First-principles data

CsErTa6Cl18 (P-31c) was studied in r2SCAN+rVV10 shifted to the HSE06 gap, where its static index of refraction (electronic only) equals 2.40, its clamped-ion dielectric permittivity ε(∞) equals 5.74, its refractive index at a wavelength of 589 nm equals 2.53, its optical anisotropy Δn in the long-wavelength limit equals 0.023, its 589 nm birefringence equals 0.945 and its energy at which direct absorption first reaches 1 per micrometre equals 1.85 eV.
WTeO6 (R-3) was studied in DFT (r2SCAN), where its Pugh ratio (K/G) equals 0.74, its compressional wave velocity equals 5.70 km/s, its vt equals 3.97 km/s, its vm equals 4.31 km/s, its θD equals 558 K and its theoretical minimum κL equals 1.4 W/m·K.
Within DFT (r2SCAN), Na2MgO2 (P21/c) is found to have a shortest Mg–O bond length of 1.94 Å and a shortest Na–O bond length of 2.29 Å.
Sc6CuSb2 (P-62m) was studied in DFT (r2SCAN), where its calculated band gap equals 0.0 eV.
Cu4AuGe (Imma) was studied in DFT (r2SCAN), where its ρλ figure of merit along the worst transport axis equals 11.1 ×10⁻¹⁶ Ω m².
Y4AsTe3 (I4/mmm) was studied in r2SCAN+rVV10, where its spectral reflectance R(λ) at 450 nm equals 22 %, its spectral reflectance R(λ) at 550 nm equals 15 %, its spectral reflectance R(λ) at 633 nm equals 15 % and its spectral reflectance R(λ) at 650 nm equals 18 %.
Within r2SCAN with spin–orbit coupling, LiCaVO4 (Cmcm) is found to have a spin-splitting energy ΔE (VB) of 0.00 meV, a linear spin-splitting coefficient for holes of 0.00 eV Å, a conduction-band spin splitting of 0.00 meV and a k-linear conduction-band spin-splitting coefficient of 0.00 eV Å.
HfAuZn11 (C2/m) was studied in DFT (r2SCAN), where its Fermi-level density of states g(EF) in the presence of SOC equals 0.21 per eV per atom.
YCu6Ga4 (P-6m2) was studied in DFT (r2SCAN), where its plasma frequency ωp equals 5.57 eV, its RMS Fermi velocity equals 7.43 ×10⁵ m/s, its figure of merit ρ0λ equals 12.8 ×10⁻¹⁶ Ω m², its smallest principal plasma frequency equals 5.20 eV, its largest principal plasma frequency equals 6.23 eV and its ρλ along the most favorable axis equals 9.77 ×10⁻¹⁶ Ω m².
Within r2SCAN+rVV10, LiTlCe2S4 (Cmcm) is found to have a ΔEf of -1.9 eV/atom.
ScZrTi2Sb2 (I4mm) was studied in DFT (r2SCAN), where its logarithmic volume derivative of the magnetic moment equals 1.52 and its incompressibility K equals 106 GPa.
CrZnAl2 (P4/mmm) was studied in DFT (r2SCAN), where its 3d-projected electron count per Cr site in the occupied bands equals 5.3, its centroid of the occupied Cr 3d PDOS (EF = 0) equals -1.92 eV, its 3d-projected electron count per Zn site in the occupied bands equals 9.9, its centroid of the occupied Zn 3d PDOS (EF = 0) equals -7.84 eV, its 3p-projected electron count per Al site in the occupied bands equals 2.6 and its centroid of the occupied Al 3p PDOS (EF = 0) equals -3.99 eV.